NiCuAl2 (110) (space group #225), film thickness 8.2 Å / HSE06 / average DOS within approximately ±0.2 eV of the Fermi level: 0.352 states/eV per atom
CaLa2Ni2 (space group Cmmm) / HSE06 / average DOS within approximately ±0.2 eV of the Fermi level: 0.713 states/eV per atom
Zr2Sn (space group P4/nmm), (100) surface, 6.1 Å film / r2SCAN / average DOS within approximately ±0.2 eV of the Fermi level: 1.211 states/eV per atom
Y6Au5Sn (010) (space group #65), film thickness 7.6 Å / r²SCAN+D3(BJ) / average DOS within approximately ±0.2 eV of the Fermi level: 0.665 states/eV per atom
HfMoAs (space group P-62m), (10-10) surface, 12.2 Å film / r2SCAN / average DOS within approximately ±0.2 eV of the Fermi level: 0.540 states/eV per atom
Ti2CuH2 (100) (space group #139), film thickness 4.7 Å / r²SCAN+rVV10 / average DOS within approximately ±0.2 eV of the Fermi level: 0.763 states/eV per atom
AuBi, (110) film, about 10 Å thick, with Cu for the outermost Au / PBEsol (remark: doubtful) / average DOS within approximately ±0.2 eV of the Fermi level: 0.577 states/eV per atom
YAu2In (11-20) (space group #194), film thickness 9.4 Å / PBEsol / average DOS within approximately ±0.2 eV of the Fermi level: 0.651 states/eV per atom
LaGeI (space group #164), free-standing 2D crystal, 1-layer slab / HSEsol+SOC (remark: doubtful) / average DOS within approximately ±0.2 eV of the Fermi level: 0.260 states/eV per atom
W3Mo2Ge2Si8 (110) (space group #12), film thickness 7.8 Å / PBEsol / average DOS within approximately ±0.2 eV of the Fermi level: 0.463 states/eV per atom
ScPdGa (space group P-62m), (10-10) surface, 6.3 Å film / TASK / average DOS within approximately ±0.2 eV of the Fermi level: 0.619 states/eV per atom
manganese mononitride (MnN) (space group #87) / r2SCAN / average DOS within approximately ±0.2 eV of the Fermi level: 0.669 states/eV per atom